First-principles data

* monoclinic ordered Mg0.5Hg0.5S (C2/m, #12): WC (remark: doubtful) hole mass (harmonic mean over directions) 0.661 m_e
* tetragonal Al5N2As3 (I-4m2, #119): DFT (PBEsol) hole mass (harmonic mean over directions) 0.402 m_e, shear modulus (Hill average) 55.70 GPa, Young's modulus (Hill average) 142.3 GPa, elastic constant C11 191.2 GPa, elastic constant C12 69.35 GPa
* triclinic ZnCdAl2Cl8 (P1, #1): r²SCAN+rVV10 (remark: doubtful) hole mass (harmonic mean over directions) 2.966 m_e
* rhombohedral Al3PO7 (R3m, #160): r²SCAN+D4 hole mass (harmonic mean over directions) 2.738 m_e
* monoclinic Bi4As2SeS3 (Cm, #8): DFT (r2SCAN) hole mass (harmonic mean over directions) 0.321 m_e, highest zone-centre vibration of the computed cell 285.2 cm⁻¹, energy of mixing from Bi2AsS2 and Bi2AsSe2 in the C2/m structure 4.167 meV/atom
* monoclinic InAlSSe (Pm, #6): rVV10 hole mass (harmonic mean over directions) 0.288 m_e, shear modulus (Hill average) 15.90 GPa, Young's modulus (Hill average) 40.81 GPa, highest zone-centre vibration of the computed cell 422.2 cm⁻¹, Poisson's ratio (Hill average) 0.283
* Na3Ca3AsSb2 (P-62m): DFT (r2SCAN) hole mass (harmonic mean over directions) 0.330 m_e
* rhombohedral In2Al3AsP4 (R3m, #160): DFT (LDA) hole mass (harmonic mean over directions) 0.248 m_e
* tetragonal LiAgSO4 (I-4, #82): PBEsol+D3 (remark: doubtful) hole mass (harmonic mean over directions) 6.088 m_e
* trigonal BaGaPO (P3m1, #156): TASK hole mass (harmonic mean over directions) 0.277 m_e
* rhombohedral ScZn3InO6 (R3m, #160): r²SCAN+rVV10 hole mass (harmonic mean over directions) 1.121 m_e
* orthorhombic Cs2PtI2Br2 (Pmm2, #25): DFT (PBEsol) (remark: doubtful) hole mass (harmonic mean over directions) 2.855 m_e
* monoclinic Ba2SiS2Se2 (P2_1/m, #11): BEEF-vdW (remark: doubtful) hole mass (harmonic mean over directions) 1.113 m_e
* rhombohedral Rb2LuGaCl6 (R-3, #148): DFT (r2SCAN) (remark: doubtful) hole mass (harmonic mean over directions) 0.899 m_e
* MgGeN2 (P3m1): DFT (PBEsol) (remark: doubtful: the gap is so narrow that the bands may be inverted) hole mass (harmonic mean over directions) 0.370 m_e
* KH3N3C3O3Cl (R3m): DFT (r2SCAN) (remark: doubtful) hole mass (harmonic mean over directions) 7.318 m_e